orthorhombic Dy4GaSbS9 [Aea2, no. 41] by r²SCAN → hole mass (along a) 1.6 m_e, hole mass (along b) 2.5 m_e, hole mass (along c) 6.0 m_e
monoclinic Tl3CuZn2F9 (thallium copper zinc fluoride) [C2/m, no. 12] by HSE → sizes of the largest moments within atomic spheres (Cu) 0.83 μB
orthorhombic Ag2PbSiS4 [I222, no. 23] by r²SCAN → electron density of states mass 2.8 m_e, effective density of conduction states at 300 K 1.2e+20 per cm³, distance to the next conduction band 0.31 eV, hole mass 0.42 m_e, hole density of states mass 0.45 m_e, effective density of valence states at 300 K 7.6e+18 per cm³
monoclinic Ca2AgSbSe4 [P2/m, no. 10] by r²SCAN+rVV10 shifted to the HSE06 gap → refractive index at 589 nm (perpendicular to the bc plane) 3.44, refractive index at 589 nm (along b) 3.60, refractive index at 589 nm (along c) 3.71
orthorhombic GaVO3 (gallium vanadium oxide) [Pnma, no. 62] by r²SCAN+U → hole mass (along c) 2.9 m_e, hole mass (along a) 3.6 m_e, hole mass (along b) 16 m_e
monoclinic intermetallic Ca2PtZn2 [C2/m, no. 12] by r²SCAN → bulk modulus 48 GPa
orthorhombic BaSrCdAs2 (barium strontium cadmium arsenide) [Cmc2_1, no. 36] by r²SCAN+rVV10 shifted to the HSE06 gap → refractive index at long wavelengths 3.02, electronic permittivity 9.09, refractive index at 589 nm 3.63, birefringence at long wavelengths 0.080, birefringence at 589 nm 0.239, onset of direct absorption at 1 per μm 1.44 eV
tetragonal EuNi9Ge4 (europium nickel germanide) [I4/mcm, no. 140] by r²SCAN → nearest neighbours (Ni–Ge) 2.36 Å, nearest neighbours (Ni–Ni) 2.39 Å, nearest neighbours (Eu–Ni) 3.23 Å